a substrate-free HfO₂ film 5 cation layers thick, cut parallel to the (101) plane of the tetragonal P42/nmc crystal (indices referred to a 3.6 × 3.6 × 5.2 Å cell, 1 × (2 N substituting for 3 O) per 45 Å² surface cell on each side) was studied in r2SCAN on r2SCAN+rVV10 geometries (remark: not checked against measurements), where its energy of the crystal that it was cut from relative to the bulk monoclinic (P21/c) phase equals 147.5 meV per cation.
Within r2SCAN on r2SCAN+rVV10 geometries, an isolated slab with 5 metal-atom layers built from bulk ferroelectric Pca21 ZrO₂ in the (111) orientation (polar axis along c, 3 NH₃ adsorbed on each surface per 46 Å² cell) (remark: not checked against measurements) is found to have an energy of the crystal that it was cut from relative to the bulk monoclinic (P21/c) phase of 50.0 meV per cation.
Within LDA on r2SCAN+rVV10 geometries, a substrate-free Hf₀.₅Zr₀.₅O₂ film 8 cation layers thick, cut parallel to the (100) plane of the tetragonal P42/nmc crystal (indexed with a = 3.6 Å, b = 3.6 Å, c = 5.2 Å, Hf and Zr on alternating planes, each surface with 3 × (2 F in place of one O) per 37 Å²) (remark: not checked against measurements) is found to have an energy of the crystal that it was cut from relative to the bulk monoclinic (P21/c) phase of 84.5 meV per cation.